Computed values

Calculations on polar orthorhombic HfO$_2$ (space group 29) with cation-site Cd at 6.25% and compensating O vacancies on 3.12% of the O sublattice (unstressed, one Hf$_{30}$Cd$_2$O$_{62}$ special quasi-random structure, single-domain, long axis labelled 1, positive 3 along the polarization relative to the fluorite parent phase) with LDA (remark: not checked against measurements) yield a C11 of 390 GPa, a C22 of 375 GPa, a C33 of 380 GPa, a C23 of 135 GPa, a C13 of 135 GPa and a C12 of 161 GPa.
Calculations on wurtzite AlN with In on 16.7% of the cation sites, with the dopants filling adjacent basal planes in turn (stress-free, Al40In8N48 cell, single domain) with r²SCAN+rVV10 (remark: not checked against measurements) yield a C11 of 357 GPa, a C12 of 130 GPa, a C13 of 107 GPa, a C33 of 370 GPa and a C44 of 98 GPa.
With r²SCAN+rVV10, we obtain for GaN (wurtzite), Lu content 16.7% of cation sites ((0001) film, -2% biaxial strain, one Ga$_{40}$Lu$_8$N$_{48}$ SQS, single-domain) (remark: not checked against measurements) a C11 of 325 GPa, a C12 of 157 GPa, a C13 of 124 GPa, a C33 of 337 GPa and a C44 of 72 GPa.
With LDA, we obtain for the polar Pca2₁ phase of HfO$_2$ with 12.5 cat.% Lu and 12.5 cat.% Nb (unstressed, one Hf$_{24}$Lu$_4$Nb$_4$O$_{64}$ special quasi-random structure, single-domain, long axis labelled 1, positive 3 along the polarization relative to the fluorite parent phase) (remark: not checked against measurements) a C11 of 403 GPa, a C22 of 399 GPa, a C33 of 380 GPa, a C23 of 135 GPa, a C13 of 127 GPa and a C12 of 162 GPa.
With r²SCAN, we obtain for AlN (wurtzite), Dy content 16.7% of cation sites (fully relaxed, single Al$_{40}$Dy$_8$N$_{48}$ SQS, single domain) (remark: not checked against measurements) a C11 of 317 GPa, a C12 of 135 GPa, a C13 of 116 GPa, a C33 of 296 GPa and a C44 of 96 GPa.
With GGA-PBEsol, we obtain for calcium- and zirconium-codoped wurtzite GaN, with 25% and 25% of cation sites occupied, respectively (fully relaxed, single Ga$_{24}$Ca$_{12}$Zr$_{12}$N$_{48}$ SQS, single domain) (remark: not checked against measurements) a C11 of 202 GPa, a C12 of 120 GPa, a C13 of 105 GPa, a C33 of 138 GPa and a C44 of 58 GPa.
With GGA-PBEsol, we obtain for wz-GaN:Sc (41.7 at.% of cations) with Sc in unbroken [0001] columns (fully relaxed Ga$_{28}$Sc$_{20}$N$_{48}$ supercell, single-domain) (remark: not checked against measurements) a C11 of 265 GPa, a C12 of 141 GPa, a C13 of 122 GPa, a C33 of 204 GPa and a C44 of 74 GPa.
Calculations on polar orthorhombic (Pca21) Hf0.5Zr0.5O2 with Sr on 3.12% of the cation sites and compensating vacancies on 1.56% of the O sites (stress-free, one quasi-random Zr16Hf15SrO63 cell, single domain, axis 1 the long one and 3 along the polarization as counted from fluorite) with LDA (remark: not checked against measurements) yield a C11 of 395 GPa, a C22 of 380 GPa, a C33 of 372 GPa, a C23 of 129 GPa, a C13 of 130 GPa and a C12 of 161 GPa.
Calculations on zinc- and zirconium-codoped wurtzite AlN, with 16.7% and 16.7% of cation sites occupied, respectively (fully relaxed, single Al$_{32}$Zn$_8$Zr$_8$N$_{48}$ SQS, single domain) with HSE (remark: not checked against measurements) yield a C11 of 315 GPa, a C12 of 142 GPa, a C13 of 122 GPa, a C33 of 259 GPa and a C44 of 95 GPa.
With LDA, we obtain for GaN (wurtzite), Sb content 25% of cation sites (fully relaxed, single Ga$_{36}$Sb$_{12}$N$_{48}$ SQS, single domain) (remark: not checked against measurements; the gap is narrow, which makes responses unsure) a C11 of 234 GPa, a C12 of 111 GPa, a C13 of 106 GPa, a C33 of 280 GPa and a C44 of 70 GPa.
Calculations on wz-AlN:La (16.7 at.% of cations) with La in unbroken [0001] columns (fully relaxed Al$_{40}$La$_8$N$_{48}$ supercell, single-domain) with r²SCAN+rVV10 (remark: not checked against measurements) yield a C11 of 291 GPa, a C12 of 134 GPa, a C13 of 95 GPa, a C33 of 365 GPa and a C44 of 83 GPa.
With r²SCAN, we obtain for Al$_{0.67}$Sc$_{0.33}$N (wurtzite), B content 16.7% of cation sites ((0001) film, +2% biaxial strain, one Al$_{24}$Sc$_{16}$B$_8$N$_{48}$ SQS, single-domain) (remark: not checked against measurements) a C11 of 252 GPa, a C12 of 122 GPa, a C13 of 115 GPa, a C33 of 172 GPa and a C44 of 104 GPa.
With r²SCAN+rVV10, we obtain for Al$_{0.67}$Sc$_{0.33}$N (wurtzite), Ga content 8.33% of cation sites ((0001) film, +3% biaxial strain, one Al$_{28}$Sc$_{16}$Ga$_4$N$_{48}$ SQS, single-domain) (remark: not checked against measurements) a C11 of 284 GPa, a C12 of 134 GPa, a C13 of 128 GPa, a C33 of 147 GPa and a C44 of 121 GPa.
Calculations on the polar Pca2₁ phase of ZrO$_2$ with 6.25 cat.% Y and 6.25 cat.% Nb ((001) film, -2% biaxial strain, Zr$_{28}$Y$_2$Nb$_2$O$_{64}$ SQS cell, single domain, axis 1 = long axis, axis 3 ∥ P (fluorite reference)) with r²SCAN (remark: not checked against measurements) yield a C11 of 421 GPa, a C22 of 388 GPa, a C33 of 398 GPa, a C23 of 145 GPa, a C13 of 130 GPa and a C12 of 184 GPa.
Calculations on calcium- and zirconium-codoped wurtzite AlN, with 16.7% and 16.7% of cation sites occupied, respectively ((0001) film, +3% biaxial strain, one Al$_{32}$Ca$_8$Zr$_8$N$_{48}$ SQS, single-domain) with r²SCAN (remark: not checked against measurements) yield a C11 of 239 GPa, a C12 of 107 GPa, a C13 of 103 GPa, a C33 of 173 GPa and a C44 of 96 GPa.
With r²SCAN, we obtain for polar orthorhombic HfO$_2$ (space group 29) with cation-site Sr at 6.25% and compensating O vacancies on 3.12% of the O sublattice ((111) film, -2% biaxial strain, Hf$_{30}$Sr$_2$O$_{62}$ SQS cell, single domain, axis 1 = long axis, axis 3 ∥ P (fluorite reference)) (remark: not checked against measurements) a C11 of 383 GPa, a C22 of 378 GPa, a C33 of 381 GPa, a C23 of 129 GPa, a C13 of 128 GPa and a C12 of 156 GPa.